At the MACE-MPA-0 (machine-learned potential) level, ordered Cd2SnSe0.5Te2.5 [P3m1] shows an elastic stiffness coefficient c44 of 18.06 GPa, a Poisson's ratio (Voigt–Reuss–Hill average) of 0.329, an aggregate compressional wave velocity VP of 3.162 km s⁻¹, a transverse sound velocity vt of the polycrystalline aggregate of 1.597 km s⁻¹ and a Debye temperature from elastic wave velocities of 173.0 K.